A two-dimensional (2D) nanosheet of Sb2SeTe2 (R3m) (1 layer) was studied in optB88-vdW (remark: doubtful), where its VBM depth below vacuum equals 5.19 eV. The (100) facet of NiPtGeSi (Pmn2_1) (3.6 Å film) was studied in DFT (PBEsol), where its D(E) averaged from about 0.2 eV below to about 0.2 eV above EF equals 0.603 states/eV per atom.